First-principles data

1. SnAl2MgO6 (R32), at 4 GPa: r2SCAN meta-GGA CBM effective mass 0.37 mₑ
2. CaZnO2 (C2/m): DFT (PBEsol) CBM effective mass 0.33 mₑ
3. cadmium metastannate (C2/m), -1% (010) biaxial strain: DFT-LDA CBM effective mass 0.13 mₑ
4. Y2PF3 (Cmmm), at 4 GPa: r2SCAN meta-GGA CBM effective mass 0.87 mₑ
5. ordered AlP0.5Sb0.5 (R3m), [1-100], [11-20] shear strain component = +2.4%: DFT (PBE) (remark: doubtful: the gap is so narrow that the bands may be inverted) CBM effective mass 0.15 mₑ
6. TiMg2GeO6 (R3): DFT-LDA CBM effective mass 1.37 mₑ
7. cubic zinc sulfide, -0.8% strain applied along the [001] axis: DFT (PBEsol) CBM effective mass 0.17 mₑ [measured: unstrained ZnS (zincblende, F-43m): electron mass = 0.3 m_e (298 K)]
8. γ-germanium nitride (Fd-3m): DFT-LDA CBM effective mass 0.18 mₑ
9. GaAlInYO6 (R3), -0.5% (0001) biaxial strain: DFT (PBEsol) CBM effective mass 0.33 mₑ
10. aluminum nitride: DFT (PBE) CBM effective mass 0.30 mₑ
11. ordered AlSe0.75S0.25 (P3m1): DFT-LDA CBM effective mass 0.47 mₑ
12. GeTi2O6 (C222): DFT (PBE) (remark: doubtful) CBM effective mass 1.59 mₑ
13. ZrSiC2 (P3m1): DFT (PBE) CBM effective mass 0.57 mₑ
14. InB2AlN4 (P3m1): r2SCAN meta-GGA CBM effective mass 0.43 mₑ
15. ScCsCl4 (P42/nmc), -1% (001) biaxial strain: rev-vdW-DF2 (remark: doubtful) CBM effective mass 2.64 mₑ
16. NbLiS3 (R-3), -0.75% strain applied along the [1-100] axis: WC (remark: doubtful) CBM effective mass 0.81 mₑ
17. rutile ZnF2 (P42/mnm), +1.5% uniaxial strain along [001]: DFT (PBEsol) CBM effective mass 0.42 mₑ
18. Mo2SSe2Te (P3m1): WC CBM effective mass 0.69 mₑ
19. aluminum tantalate (Cm), cell parameters taken from VTaO4: DFT (PBEsol) (remark: doubtful) CBM effective mass 2.34 mₑ
20. Al2InGaN4 (P4/mmm), at 2 GPa: AM05 CBM effective mass 0.26 mₑ
21. Cd6TeS3Se2 (Cm), +1% biaxial strain in the (001) plane, other dimensions held: r2SCAN meta-GGA CBM effective mass 0.12 mₑ
22. AlBi2ScO6 (R3): DFT (PBE) CBM effective mass 0.56 mₑ
23. SnHfZn2O6 (R3): DFT (PBEsol) CBM effective mass 0.27 mₑ
24. ZrMnO3 (R-3), cell parameters taken from MnTiO3: DFT (PBEsol) (remark: doubtful) CBM effective mass 1.63 mₑ